Calculated properties

crystal & system & method & remark & Ru-O bond length in the transition state (breaking bond) [Å] & abs(ν_imag) at the TS, rigid slab [cm⁻¹] & net adsorbate charge at the transition state from Bader analysis [e] & zero-point energy correction to the forward activation energy [eV] \\
\hline
reaction Ru(hfac)2(CO)2* → Ru(hfac)(CO)2* + hfac* on Ru(0001) precovered with 5.0 O per nm² & 1.59 nm² cell, hfac: hexafluoroacetylacetonate & rev-vdW-DF2 & the barrier may be too high, as the path starts above the reactants' lowest state; DFT didn't follow the whole path & 2.21 & 75 & -1.53 & -0.07 \\